Simulation summary

1. La2Cd2PSbO2 (P4mm), sulfur dopant on an oxygen site, on 1 of 8 sublattice sites: r2SCAN (remark: doubtful) substitution energy 3.55 eV